1. Pb3Cd2Sn3S8 (space group No. 8): PBEsol atomic volume 23 Å³/atom